Calculated properties

| Formula | Symmetry | System | Theory | Remark | Result |
|---|---|---|---|---|---|
| a-InGaZnO (In:Ga:Zn = 3:1:1) | - | In atom (bonded to 6 O; 2.94 Å from the defect) at an O vacancy with one H 2.7 Å away (charge -1; as H on metal; the missing O was bonded to 2 In and 1 Ga; the metals nearest to the vacant site are In at 1.5 Å, Ga at 1.7 Å, In at 2.9 Å, Zn at 3.2 Å and In at 3.3 Å) | r2SCAN | not checked against measurements; a learned potential made the glass; metals trap two of the electrons, and in HSE06 such forms are almost never as stable as charge +1; includes a lasting rearrangement of the glass; without the cell's charged background, about 0.2 eV higher per unit of positive charge; with the core hole its sign may differ | In 1s binding energy shift in the initial-state approximation, relative to the In mean in the pristine film 0.69 eV; defect-induced initial-state shift in the In 1s binding energy of the same atom 0.38 eV |
| thermal ALD of cobalt films on Co(0001) from CoCl₂, with CH₃CH₂OH as the second reactant | - | doses: 10 Pa for 2 s then 100 Pa for 10 s, with 5 s purges | a mean-field microkinetic model on optB88-vdW//rev-vdW-DF2 (worse than guessing on published processes) | this model missed its lab check; growth may be false or begin too cold, as the functionals may put it too far downhill; no growth of Co | net Co growth per cycle at 300 °C 0.057 atoms/nm² |
| reaction Me-amd* → CH3CNCH3* + CH3N* on Sc/Si-terminated ScSi(010) (axes c < a < b) | - | Me-amd: N,N'-dimethylacetamidinate | harmonic transition-state theory on optB88-vdW//rev-vdW-DF2 | the same calculation in rev-vdW-DF2 missed its lab check on barriers; the surface itself rearranges; the barrier may be too low, as DFT didn't follow the whole path | log10 of the forward rate constant in s⁻¹ at 200 °C -3.2; log10 of the forward rate constant in s⁻¹ at 300 °C -0.5; log10 of the forward rate constant in s⁻¹ at 400 °C 1.5; log10 of the site-normalized backward rate constant in s⁻¹ at unit coverages, 300 °C 4.5 |
| pre-reaction complex of the gas-phase protolysis YCl₃ + CH₃OH → Y(CH₃O)Cl₂ + HCl | - | singlet state | PBE0-D3(BJ)//ωB97X-D3(BJ) | not checked against measurements | enthalpy relative to the separated reactants at 298 K -125.9 kJ mol⁻¹ |
| amorphous Ga-Zn oxide (Ga:Zn = 1:2) | - | Ga atom (bonded to 4 O; 3.25 Å from the defect) at an O vacancy holding one H (charge +1; as H on metal; the missing O was bonded to 2 Ga and 1 Zn; nearest metals Zn at 1.9 Å, Ga at 2.0 Å, Ga at 2.4 Å, Zn at 3.2 Å and Ga at 3.3 Å) | HSE06 on r2SCAN geometries | such values missed their lab check; a learned potential made the glass | ⁷¹Ga NMR quadrupolar coupling parameter C_Q -5.7 MHz |
| amorphous In-Zn oxide (In:Zn = 1:5) | - | Zn atom (bonded to 4 O; 3.98 Å from the defect) at an O vacancy (charge +2; the missing O was bonded to 4 Zn; nearest metals Zn at 2.0 Å, Zn at 2.1 Å, Zn at 2.3 Å, Zn at 2.5 Å and Zn at 3.3 Å) | HSE06 on r2SCAN geometries | such values missed their lab check; a learned potential made the glass; includes a lasting rearrangement of the glass | ⁶⁷Zn quadrupolar coupling constant C_Q 7.6 MHz |
| lone In atom on unsupported monolayer 1H-MoS₂ with one S vacancy on the upper face, under 4% in-plane biaxial tension | - | - | HSE06+rVV10 on r2SCAN+rVV10 geometries | the same calculation in r2SCAN+rVV10 missed its lab check | energy at the most stable site relative to an adatom on the pristine sheet -1.16 eV; transition-state energy for passing through the sheet, relative to an adatom on the pristine sheet 2.96 eV |
| (2×2) phase of fcc-site O on Ir(111) at 1/4 ML coverage | - | C atom (bonded to O and Co, and to Ir of the surface; one of 2 alike) of intact adsorbed dicobalt hexacarbonyl tert-butylacetylene, surface coverage 0.98 nm⁻² | RPBE ΔSCF on r2SCAN+rVV10 geometries | its lab check passed, but had no case like this; at best metastable, as a reacted form is lower | BE(C 1s) relative to the Fermi edge with single-line experimental calibration 285.61 eV |
| α-aluminium oxide | - | Ca on the Al site complexed with Ca on the Al site (CaAl–CaAl), charge -1, spin 1/2, about C1 symmetry, nucleus: Ca with 6 O at 2.08 to 2.34 Å, part of the defect, 2.12 Å from the atom with the most spin | PBEsol on HSE06 geometries | - | ⁴³Ca quadrupolar coupling constant CQ -4.78 MHz; net unpaired spin inside the atomic Voronoi polyhedron 0.018 electrons |
| adsorbate-free hexagonal-phase La₂O₃(0001) | - | ordered monolayer of the thiol C8H18S (R-SH → RS* + H*, R = octyl, H* on a surface anion), molecular coverage 2.99 nm⁻², 2 per periodic cell | rev-vdW-DF2 | this kind of calculation missed its lab check; includes a rearrangement of the surface | SAM thickness (uncoated surface's top atom to molecules' top atom, H atoms excluded) 7.9 Å |
| aluminium | No. 225 | pair of substitutional Mn and Ti atoms on the Al sublattice, 108-site supercell, pair separation 4.91 Å, ideal site separation 4.88 Å, 2 common host neighbors, antiparallel spins | RPBE on rescaled r2SCAN geometries | the same calculation in r2SCAN missed its lab check on indium's pairs in Cu and Ag; may not be converged with the k-mesh | E_bind (> 0 attractive, < 0 repulsive) 0.049 eV |
| low-cristobalite SiO₂(101) carrying 4.9 single (Q³) SiOH groups per 100 Å² | - | reaction O-Si(NCO)3* + NH3 → O-Si(NCO)2(NH2)* + HNCO (co-reactant's ligand exchange; following O-H* + Si(NCO)4 → O-Si(NCO)3* + HNCO; the grafted Si is bonded to one O of the surface), 1.63 nm² surface cell | r2SCAN+rVV10 | other bonds change too; the reference surface relaxed to a lower form | position of the slab's highest filled level on the vacuum scale following the reaction and release of any volatile product -7.30 eV; energy of the slab's lowest unoccupied state relative to the vacuum level after reaction and removal of any gas-phase product -1.13 eV; change in outward dipole moment per cell from the pre-reaction to the post-reaction surface (any gaseous product removed) 0.31 e Å |
| uncovered (110) face of molybdenum | - | C atom (bonded to 3 H and C; one of 8 alike) of intact adsorbed Ti(OiPr)4, surface coverage 0.65 nm⁻² | r2SCAN on r2SCAN+rVV10 geometries | - | initial-state Bader charge of C (no core hole) 0.04 e; final-state partial charge on C from Bader analysis, including the charge of the core hole -1.11 e; adsorbate Bader electron gain in the core-hole state (overstates charge transfer) 0.50; spread of initial-state C 1s binding-energy shifts over like sites (maximum minus minimum) 0.34 eV |
| diamond(111), with one H on each top C atom, after adsorbing 18.3 O per nm² | - | 0.88 nm² cell | r2SCAN+rVV10 | - | nbb,broken per simulation cell 0 |
| 4H-carborundum | - | N interstitial complexed with P on the Si site (Nᵢ–P(Si)), 4H structure, charge state +1, defect point group C1 | HSE06 at r2SCAN's lattice | - | N–C bond length at the defect 1.359 Å; average distance between the defect P atom and 3 neighboring C atoms 1.773 Å |
| reaction Ru(cymene)(tmm)* → Ru(cymene)* + tmm* on Ru(0001) precovered with 7.5 CO per nm² | - | 1.59 nm² cell, cymene: p-cymene, tmm: trimethylenemethane | r2SCAN+rVV10//rev-vdW-DF2 | the same calculation in rev-vdW-DF2 missed its lab check on clean surfaces' barriers; the path may rise further; any barrier to entering the layer is left out; only an estimate, as no saddle converged | transition-state energy relative to the gas-phase reactant -1.33 eV |
| nitrogen on the oxygen site near the interface of a-SiO₂ on a-InGaZnO₄ | - | interface 1, depth 0.3 Å into a-SiO₂, CN(In) = 1, CN(Si) = 1, CN(Zn) = 1 | HSE06 | one site in one model | net spin polarization N↑ − N↓ in charge state -1 0.00 μB; N–Si bond length, the shortest bond of the N atom, in charge state -1 1.740 Å; IAO charge of the N atom, charge state -1 -1.17 e |
| short-circuited TiN(111)/Hf₀.₅Zr₀.₅O₂(001)/TiN(111) capacitor with a polar Pca2_1 film and Ti-terminated electrodes | - | tFE = 8 cation layers, ordered cations, B1-TiN strained to the FE lattice, abrupt monodomain model, P vs. cubic fluorite | r2SCAN+rVV10 | this method missed its lab check; includes any change in the interface's bonding | ΔΦB for electrons (P away from electrode − P toward electrode) 0.54 eV; effective screening length λ 0.050 Å |
| NiCp(NO) adsorbed on Al/Ni-terminated NiAl(110) precovered with 12.8 Al per nm² | - | 0.94 nm² surface supercell | rev-vdW-DF2 | the surface itself rearranges | net charge of the adsorbed species by Bader analysis -4.11 e; adsorption-induced work function shift Δφ 0.03 eV; upper end of the adsorbate's harmonic vibrational spectrum 3133 cm-1 |
| tantalum mononitride | No. 187 | one P atom captured by the Ta monovacancy, phosphorus absorbed from gaseous P2 at a site bordered by 2 N, counting the cost of creating the vacancy by moving one Ta to its elemental phase | RPBE on rescaled r2SCAN geometries | not checked against measurements | solution energy E_sol excluding zero-point energy 4.05 eV; ZPE-corrected solution energy (ZPE from r2SCAN) 4.07 eV |
| wz-GaN:Sr,Ti with 4.17% Sr and 4.17% Ti as percentages of all cation sites | - | stress-free, single Ga₄₄Sr₂Ti₂N₄₈ special quasirandom structure, lowest-barrier path found without constraints for polarization reversal in 48 formula units | PBEsol | not checked against measurements | switching barrier Eb 97.5 meV per formula unit |
| a-HfO₂ on a-In₃GaZn₂O₈ | - | O atom (bonded to 2 Hf at 1.97 to 2.03 Å and 1 Zn at 2.16 Å; 5.2 Å from the defect's centre; 1.3 Å into the amorphous HfO2 from the interface) at an O vacancy with added 2 H (charge +2; 0.4 Å into the amorphous In3GaZn2O8 from the interface) in a stack | r2SCAN ΔSCF on HSE06 geometries | atoms' shifts narrowly missed their lab check; one small model of the interface | O 1s chemical shift relative to the same atom in the absence of the defect 0.50 eV |
| β-Si3N4(10-10) with 4.5 NH2 and 4.5 NH per nm², after replacing 0.8 NH2 per nm² by Cl | - | 1.32 nm² cell | RPBE//r2SCAN+rVV10 | - | shift of the vacuum level from the unmodified surface, relative to the potential deep in the slab 0.32 eV |
| monoclinic HfO2 | P21/c | Ba on Hf's site next to Sn on Hf's site, charge -1, spin 1/2, about C1 symmetry, nucleus: Sn with 6 O at 1.99 to 2.15 Å, part of the defect, 2.91 Å from the atom with the most spin | r2SCAN on HSE06 geometries | the isotropic part lacks core polarization | isotropic component of the tin-119 hyperfine tensor 116 MHz; anisotropic ¹¹⁹Sn hyperfine coupling constant b (A∥ = a + 2b) 4.61 MHz |
| amorphous Ga-Zn-O with Ga:Zn = 1:5 | - | O atom (bonded to 3 Zn at 1.91 to 1.95 Å), non-defective cell, melt-quench realization 7 | HSE06 on r2SCAN geometries | such values missed their lab check; a learned potential made the glass | ¹⁷O quadrupolar coupling constant C_Q 2.67 MHz |
| hydroxylated anatase TiO2(001), with 4.7 terminal OH per nm² | - | reaction O-H* + TiI4 → O-TiI3* + HI (first ligand exchange), 1.28 nm² cell | transition-state theory on r2SCAN+rVV10 | this method missed its lab check on barriers; a lower path may exist; the products lie above the transition state; the saddle may be that of another motion | log₁₀ of the rate of crossing the barrier from the gas, per free site, in s⁻¹, at p = 1 Torr and T = 200 °C 3.8; log₁₀ of the rate of crossing the barrier from the gas, per free site, in s⁻¹, at p = 1 Torr and T = 300 °C 3.1; log₁₀ of the rate of crossing the barrier from the gas, per free site, in s⁻¹, at p = 1 Torr and T = 400 °C 2.7; log10[k(100 °C)/s⁻¹], starting from an intermediate -0.8; log10[k(200 °C)/s⁻¹], starting from an intermediate 2.2; log10[k(300 °C)/s⁻¹], starting from an intermediate 4.2 |
| a-InGaZnO (In:Ga:Zn = 5:1:3) | - | O atom (bonded to 3 In and 1 Ga; 3.42 Å from the defect) at an O vacancy holding one H (charge -1; as H on metal; the missing O was bonded to 2 In and 2 Zn; nearest metals In at 1.6 Å, In at 2.0 Å, Zn at 2.1 Å, Zn at 3.2 Å and Zn at 3.5 Å) | r2SCAN | such values missed their lab check; a learned potential made the glass; metals trap two of the electrons, and in HSE06 such forms are almost never as stable as charge +1 | ¹⁷O quadrupolar coupling constant C_Q -2.76 MHz; quadrupole asymmetry parameter η 0.28 |
| Al₃O₃N (amorphous) | - | reaction Al-N + HCl → Al-Cl + H-N of one molecule with one Al-N bond, one typical bond, r(Al–N) = 1.97 Å, CN(attacked Al) = 3 O + 2 N, CN(leaving N) = 4 Al, θ at N = 88°, 98°, 124° relative to the bond | r2SCAN+rVV10 | this method missed its lab check on reaction energies; a learned potential made the glass; other bonds change too; the search is unsure in glasses with a metal; the molecule falls apart with no barrier | reaction energy relative to the gas-phase molecule and the pristine glass (negative = exothermic) 1.99 eV |
| CuAl2 | I4/mcm | Cd migration by the vacancy mechanism, on Al's site, paired with a vacancy of Al | PBEsol on r2SCAN geometries | not checked against measurements | Eb(solute–vacancy), with Eb > 0 for attraction 0.43 eV |
| Si–O bond cleavage in SiF₃-OB(OH)₂ (a borosilicate glass cluster model) by H₃PO₄ in aqueous solution | - | associative pathway, 3 additional explicit waters, etchant concentration 1 mol/L | LC-ωPBE-D3(BJ)/SMD//B3LYP-D4 | this method missed its lab check | free energy of intermediate 1 (adduct) at 25 °C with respect to the separated reactants -2.7 kJ mol⁻¹ |
| gaseous MoO2Cl(OH) | - | name: chloro(hydroxo)dioxomolybdenum | binary-encounter-Bethe (BEB) theory on G0W0 levels//ωB97X-D3(BJ) | not checked against measurements | electron-impact ionisation rate coefficient for Maxwellian electrons at kT = 2 eV 1.3e-16 m³/s; electron-impact ionisation rate coefficient for Maxwellian electrons at kT = 3 eV 1.5e-15 m³/s; electron-impact ionisation rate coefficient for Maxwellian electrons at kT = 5 eV 1.2e-14 m³/s; electron-impact ionisation rate coefficient for Maxwellian electrons at kT = 10 eV 7.2e-14 m³/s |
| amorphous In-Ga-Zn oxide (In:Ga:Zn = 1:4:1) | - | Zn atom (bonded to 4 O; 3.38 Å from the defect) at an O vacancy holding two H (charge 0; as two H on metals; the missing O was bonded to 3 Ga and 1 Zn; nearest metals Ga at 1.7 Å, Ga at 2.0 Å, Ga at 2.4 Å, Zn at 2.7 Å and Ga at 3.5 Å) | LAK on r2SCAN geometries | such values missed their lab check; a learned potential made the glass | ⁶⁷Zn quadrupolar coupling constant C_Q -24.3 MHz |